Calculated properties

amorphous InGaZnO<sub>4</sub>, Ga atom (bonded to 4 O; 3.38 Å from the defect) at an O vacancy holding two H (charge +2; as one H on metal and a hydroxyl; the missing O was bonded to 2 In and 1 Zn; nearest metals In at 2.0 Å, In at 2.3 Å, Zn at 2.7 Å, Ga at 3.4 Å and Ga at 3.6 Å) by LAK on r2SCAN geometries (remark: such values missed their lab check; a learned potential made the glass; the structure isn't a minimum in HSE06; the sign means little, as η is near 1) => ⁷¹Ga quadrupolar coupling constant C_Q 13.5 MHz